Calculated properties

La3HgBr3 (Pm-3m) by r²SCAN+rVV10 -> particle elongation (Gibbs–Wulff construction) 1, equilibrium crystal shape (ECS) flatness 1, area fraction of the dominant facet family in the Wulff shape 81 %, weighted surface energy γ̄ (Wulff shape) 0.618 J m-2, formation energy of a 5-nanometer particle -1.349 eV atom⁻¹
monoclinic CuC6N4H6 (P2_1/c) by r²SCAN+rVV10 -> particle elongation (Gibbs–Wulff construction) 1.36, equilibrium crystal shape (ECS) flatness 1.67, weighted surface energy γ̄ (Wulff shape) 0.24 J m-2, formation energy of a 5-nanometer particle 0.061 eV atom⁻¹
tetragonal Y4Ga2N (I4/mmm) by r²SCAN+rVV10 -> particle elongation (Gibbs–Wulff construction) 1, equilibrium crystal shape (ECS) flatness 1.356, area fraction of the dominant facet family in the Wulff shape 30 %, weighted surface energy γ̄ (Wulff shape) 1.23 J m-2, formation energy of a 5-nanometer particle -0.737 eV atom⁻¹, equilibrium morphology sphericity 0.93
M-YTaO4 (C2/c) by r²SCAN -> particle elongation (Gibbs–Wulff construction) 1.161, equilibrium crystal shape (ECS) flatness 1.39, area fraction of the dominant facet family in the Wulff shape 32 %, weighted surface energy γ̄ (Wulff shape) 1.11 J m-2, formation energy of a 5-nanometer particle -3.447 eV atom⁻¹, equilibrium morphology sphericity 0.90
tetragonal strontium peroxide (I4/mmm) by r²SCAN+rVV10 -> particle elongation (Gibbs–Wulff construction) 1, equilibrium crystal shape (ECS) flatness 1.64, area fraction of the dominant facet family in the Wulff shape 55 %, weighted surface energy γ̄ (Wulff shape) 0.634 J m-2, formation energy of a 5-nanometer particle -2.081 eV atom⁻¹
rhombohedral Zr2GeTe (R3m) by r²SCAN -> particle elongation (Gibbs–Wulff construction) 1, equilibrium crystal shape (ECS) flatness 1.15, area fraction of the dominant facet family in the Wulff shape 68 %, weighted surface energy γ̄ (Wulff shape) 1.01 J m-2, formation energy of a 5-nanometer particle -0.770 eV atom⁻¹, equilibrium morphology sphericity 0.87
BiCoO3 (Pnma) by r²SCAN+rVV10 -> particle elongation (Gibbs–Wulff construction) 1, equilibrium crystal shape (ECS) flatness 1.22, area fraction of the dominant facet family in the Wulff shape 40 %, weighted surface energy γ̄ (Wulff shape) 1.32 J m-2, formation energy of a 5-nanometer particle -1.170 eV atom⁻¹, equilibrium morphology sphericity 0.927
monoclinic Mn2Se3 (C2/m) by r²SCAN -> particle elongation (Gibbs–Wulff construction) 1.1, equilibrium crystal shape (ECS) flatness 1.103, area fraction of the dominant facet family in the Wulff shape 40 %, weighted surface energy γ̄ (Wulff shape) 0.38 J m-2, formation energy of a 5-nanometer particle -0.706 eV atom⁻¹, equilibrium morphology sphericity 0.88
Zr5Sn4 (P63/mcm) by r²SCAN+rVV10 -> particle elongation (Gibbs–Wulff construction) 1, equilibrium crystal shape (ECS) flatness 1.1, area fraction of the dominant facet family in the Wulff shape 49 %, weighted surface energy γ̄ (Wulff shape) 1.669 J m-2, formation energy of a 5-nanometer particle -0.406 eV atom⁻¹, equilibrium morphology sphericity 0.96
NiPt(CN)6 (Fm-3m) by r²SCAN -> particle elongation (Gibbs–Wulff construction) 1, equilibrium crystal shape (ECS) flatness 1, weighted surface energy γ̄ (Wulff shape) 0.282 J m-2, formation energy of a 5-nanometer particle 0.376 eV atom⁻¹
beta-gallium(III) oxide (C2/m) by r²SCAN -> particle elongation (Gibbs–Wulff construction) 1.28, equilibrium crystal shape (ECS) flatness 1.49, area fraction of the dominant facet family in the Wulff shape 41 %, weighted surface energy γ̄ (Wulff shape) 0.94 J m-2, formation energy of a 5-nanometer particle -1.997 eV atom⁻¹, equilibrium morphology sphericity 0.817
Hf5Sn2 (Cmcm) by r²SCAN -> particle elongation (Gibbs–Wulff construction) 1.01, equilibrium crystal shape (ECS) flatness 1.34, weighted surface energy γ̄ (Wulff shape) 1.447 J m-2, formation energy of a 5-nanometer particle -0.018 eV atom⁻¹, equilibrium morphology sphericity 0.89
orthorhombic Fe5Pt (Cmmm) by r²SCAN -> particle elongation (Gibbs–Wulff construction) 1.01, equilibrium crystal shape (ECS) flatness 1.01, weighted surface energy γ̄ (Wulff shape) 2.414 J m-2, formation energy of a 5-nanometer particle 0.073 eV atom⁻¹, equilibrium morphology sphericity 0.97
ZrIn3 (I4/mmm) by r²SCAN -> particle elongation (Gibbs–Wulff construction) 1, equilibrium crystal shape (ECS) flatness 1.053, weighted surface energy γ̄ (Wulff shape) 0.87 J m-2, formation energy of a 5-nanometer particle -0.174 eV atom⁻¹, equilibrium morphology sphericity 0.92
orthorhombic Ba2ZnSb2 (Ibam) by r²SCAN+rVV10 -> particle elongation (Gibbs–Wulff construction) 1.15, equilibrium crystal shape (ECS) flatness 1.22, area fraction of the dominant facet family in the Wulff shape 31 %, weighted surface energy γ̄ (Wulff shape) 0.55 J m-2, formation energy of a 5-nanometer particle -0.914 eV atom⁻¹, equilibrium morphology sphericity 0.903
hexagonal HfSe (P-6m2) by r²SCAN -> particle elongation (Gibbs–Wulff construction) 1, equilibrium crystal shape (ECS) flatness 1.14, area fraction of the dominant facet family in the Wulff shape 45 %, weighted surface energy γ̄ (Wulff shape) 1.485 J m-2, formation energy of a 5-nanometer particle -1.107 eV atom⁻¹, equilibrium morphology sphericity 0.96